Calculated properties

We ran DFT (PBE) on the (0001) surface of Re2Cr (P-3m1) (13.1 Å film) (remark: doubtful) and found that its work function is 5.0 eV.

When a Hg-for-Zn substitution (Hg_{Zn}) in rutile zinc difluoride (P42/mnm) (1 out of 16) is calculated with DFT (r2SCAN), the calculated largest eigenvalue gap in the neighborhood of the Fermi level is 3.656 eV and the calculated energy of the lowest unoccupied state relative to the highest occupied state is 3.656 eV. In the lab, undoped ZnF2 (P42/mnm) shows a band gap of 7.0 eV.

We ran DFT (PBEsol) on a W-for-vanadium substitution (W_{V}) in tetragonal VFeN2 (P-4m2) (1 out of 8) and found that its lattice constant a is 3.072 Å, its c lattice constant is 4.232 Å, its mean distance between the dopant and its 4 nearest neighbours is 1.950 Å and its relative change in mean atomic volume is 1.095 %.

We ran DFT (r2SCAN) on the tetragonal KNi2Se2 (101) surface (I4/mmm) (7.4 Å slab) and found that its work function is 4.0 eV.

We ran MACE-MPA-0 (machine-learned potential) on a neutral As-on-Al antisite (As_{Al}) (site 2 of 2) in triclinic Ga2AlAs3 (P1) (24-atom supercell, referenced to the pure elements) and found that its formation energy E_f is 1.9 eV.

We ran DFT (PBE) on S substituting for C (next to 2 Mo, 3 Ta and 1 W) in Ta2WMoC4 (C2) (1 in 12) (remark: doubtful: it includes the strain energy of another functional's geometry) and found that its substitution energy is -0.9 eV.

We ran DFT (PBEsol) on a neutral vacancy on the N sublattice (V_{N}) (site 2 of 3) in rhombohedral Sc4InN5 (R-3m) (supercell size: 30 atoms) and found that its mean outward relaxation of the nearest neighbours around the defect is 0.047 Å and its largest displacement of a host atom is 0.118 Å.

We ran GFN1-xTB (tight binding) on Sb substituting for S (next to 2 Nb and 1 W) in NbWS2Se2 (Cm) (1 in 12) (remark: doubtful: the average over energy may be far from the value at the Fermi level itself, and can even change the other way) and found that its electronic DOS in a window of about ±0.4 eV centered on the Fermi energy is 0.681 states/eV per atom.

When a neutral Se-on-Ge antisite (Se_{Ge}) in monoclinic SnGeSe4 (P2/m) (+1.5% biaxial strain in the (100) plane (hexagonal {0001}), 24-atom supercell, referenced to the pure elements) is calculated with rev-vdW-DF2 (remark: doubtful: it includes the strain energy of another functional's geometry), the formation energy E_f is 0.7 eV.

We ran HSEsol on the trigonal Cd2SSe (11-20) surface (P3m1) (4.3 Å slab) and found that its calculated minimum direct band gap is 3.142 eV.

When the (11-20) surface plane of rhombohedral ZnGeN2 (zinc germanium nitride) (R3m) (9.5 Å slab) is calculated with PBE+D3 (remark: doubtful: it includes the strain energy of another functional's geometry), the γ_surf is 1.6 J/m^2.

We ran DFT (r2SCAN) on orthorhombic Mo9B5P (Cmmm) (near configuration) and found that its shortest P–P distance is 2.333 Å.